DFT results

When Pt₃RhHf₂ (P4mm) (using the Hf₂RhAu₃ cell parameters) is calculated with GGA-PBEsol, the density of states within about 0.2 eV of the Fermi level is 1.019 states/eV per atom. When MgS (R3m) is calculated with GGA-PBEsol, the lowest optical phonon at the zone centre (negative if imaginary) is 34.57 cm⁻¹, the mean lattice thermal conductivity at 300 K is 20.59 W/(m K), the lattice thermal conductivity across the c axis at 300 K is 21.77 W/(m K), the lattice thermal conductivity along the c axis at 300 K is 18.23 W/(m K) and the mean lattice thermal conductivity at 300 K with a single isotope of each element is 21.43 W/(m K). When IrCs₂ClBr₅ (I4mm) is calculated with GGA-PBEsol, the lowest optical phonon at the zone centre (negative if imaginary) is 39.96 cm⁻¹. We ran DFT-LDA on InHg₂CuSe₄ (Cm) and found that its computed band gap is 0.00 eV. We ran SCAN on Cu2AgVTe4 (P-42m) and found that its energy of formation is -0.25 eV per atom. When MgZrNi2 (Fm-3m) (+0.75% shear strain between [001] and [110]) is calculated with r²SCAN (remark: without LO-TO splitting), the top optical phonon is 303 cm⁻¹. We ran HSE on Ru₃TiC (Pm3̄m) and found that its computed band gap is 0.00 eV. When Hf₄CN₃ (Cmmm) is calculated with GGA-PBEsol, the energy of formation is -1.77 eV per atom. We ran DD-RSH-CAM+SOC on SrF₂ (P6̄2m) (using the BaF₂ cell parameters) and found that its computed smallest direct gap is 11.95 eV. We ran mBJ on BAlN₂ (R3m) and found that its computed band gap is 4.38 eV. We ran HSE on WAu₂S₄ (I4̄2m) (using the Ag₂WS₄ cell parameters) and found that its computed smallest direct gap is 2.023 eV. We ran GGA-PBEsol on ordered Zn₀.₇₅Cd₀.₂₅Se (Amm2) and found that its highest zone-centre vibration of the computed cell is 227.2 cm⁻¹ and its energy of mixing from CdSe and ZnSe in the P42/mnm structure is 13.50 meV/atom. We ran HSE on Cu₂MgS₂ (P3̄m1) and found that its computed smallest direct gap is 2.169 eV. When V₂TaS₅Se (P3m1) is calculated with HSE06+D3(BJ), the spin polarisation near the Fermi level is -10.90 % and the largest spin moment on one atom is 1.105 μB. We ran r²SCAN on VAu₃Se₄ (P4̄3m) ((110) biaxial strain, ε = +0.75%) and found that its energy relative to the unstrained cell is 0.493 meV/atom and its mean in-plane stress, positive in tension is 0.391 GPa. We ran GGA-PBEsol on Cs₂GeCl₅I (I4mm) ((110) biaxial strain, ε = +0.75%) and found that its volume is 32.2 Å³ per atom. We ran r2SCAN+rVV10 on CuMo₃ (Pm3̄n) (remark: doubtful: the average over energy may be far from the value at the Fermi level itself, and can even change the other way) and found that its density of states within about 0.2 eV of the Fermi level is 0.718 states/eV per atom. We ran HSEsol on SnNi₂Rh (P4/mmm) (remark: without LO-TO splitting) and found that its top optical phonon is 265 cm⁻¹. When Au₂Te₂S (C2/m) is calculated with optB86b-vdW, the density of states within about 0.2 eV of the Fermi level is 0.249 states/eV per atom. We ran PET-OMat-S (machine-learned potential) on AlIrZrMg (F4̄3m) (remark: without LO-TO splitting) and found that its top optical phonon is 323 cm⁻¹. We ran r²SCAN on NbGaO₄ (C2/m) ((001) biaxial strain, ε = +0.75%) and found that its static permittivity is 16.1. We ran DD-r2SCANH on MgZnSe2 (P-4m2) (+2.25% shear strain between [100] and [001]) and found that its computed band gap is 3.36 eV. When Hf₃Te₂ (I4/mmm) (+4.5% uniaxial deformation along [100]) is calculated with SCAN+rVV10, the computed band gap is 0.00 eV. When HgP₂ (Pna2₁) (-0.75% uniaxial deformation along [001]) is calculated with GGA-PBEsol, the lowest optical phonon at the zone centre (negative if imaginary) is 41.69 cm⁻¹, the mean electronic relative permittivity is 13.26 and the long-wavelength refractive index (mean over directions) is 3.641. We ran PET-OMat-S (machine-learned potential) on Cu₇Ni (Fm3̄m) and found that its volume is 11.6 Å³ per atom. We ran DFT-LDA on InCoNiSc (F4̄3m) and found that its computed band gap is 0.00 eV. When InAl3AsBi3 (Amm2) is calculated with GGA-PBEsol, the volume is 30.9 Å³ per atom. We ran HSE on Ga₃InGe₄O₁₄ (R3̄m) (remark: doubtful: the cell and its end members may not have kept one structure) and found that its energy of mixing from In2Ge2O7 and Ga2Ge2O7 in the Fd-3m structure is -2.332 meV/atom. We ran DFT-LDA on Cu₃Co₆Nb₂Ta (Immm) (remark: doubtful: it includes the strain energy of another functional's geometry) and found that its energy of formation is -0.15 eV per atom. We ran PET-OMAD-S (machine-learned potential) on Rh₃Ca₂As (R3̄m) and found that its energy of formation is -0.67 eV per atom. We ran TM on Mn3Mo (Immm) (-1.6% biaxial strain in the (001) plane) and found that its net moment is 0.85 μB per atom. We ran CHGNet 0.3.0 (machine-learned potential) on Cu₂CoBaO₄ (P4/mmm) (using the SrCoCu₂O₄ cell parameters) and found that its lowest optical phonon at the zone centre (negative if imaginary) is 98.16 cm⁻¹.